Task: estimate the DFT-r2SCAN result for CaScLiS₃ (space group C2/m, #12).
Answer: lowest zone-center optical phonon frequency (negative if imaginary) 97.20 cm-1, average high-frequency dielectric constant 5.874 and isotropically averaged refractive index n(λ → ∞) 2.424

Task: estimate the DFT-PBEsol result for Sr₂AlFeO₆ (space group Fm3̄m, #225) (remark: not the ground state).
Answer: B0 180 GPa

Q: What does DFT (LDA) give for zinc blende InP ((110) biaxial strain, ε = +2%)?
A: The lowest zone-center optical phonon frequency (negative if imaginary) is 291.6 cm-1.

Task: estimate the SevenNet-l3i5 (machine-learned potential) result for MgCu₂SnSe₃Te (space group Cm, #8).
Answer: B0 53 GPa

Task: estimate the DFT-r2SCAN result for RbSnAs (space group P3m1, #156) (remark: doubtful: two programs disagree under PBEsol).
Answer: lowest zone-center optical phonon frequency (negative if imaginary) 66.64 cm-1

Q: What does HSE06+D3(BJ) give for ZnCdN₄F₄ (space group C2/m, #12)?
A: The energy relative to the composition-weighted average of ZnN₂F₂ and CdN₂F₂ in their C2/m forms is 7.742 meV per atom.

Task: estimate the DFT-HSE06 result for Cs2Al2P2S (space group C2/m) (+1% biaxial strain in the (001) plane).
Answer: calculated Eg (direct) 2.846 eV, elastic strain energy 1.383 meV per atom and mean biaxial stress (tension positive) 0.773 GPa

Task: estimate the PET-OMat-S (machine-learned potential) result for MgZn₂Se₃ (space group I4̄m2, #119) (remark: without LO-TO splitting).
Answer: ω_max(Γ) 311 cm-1